Simulation summary

formula	symmetry	functional	absorption cross section per particle volume (C_abs/V) for a small sphere immersed in water, 400 to 700 nm [μm²/μm³]	absorption cross section per particle volume (C_abs/V) for a small sphere immersed in water, 700 to 1350 nm [μm²/μm³]
TiRuIr6 intermetallic	No. 123	DFT (r2SCAN)	7.2	2.7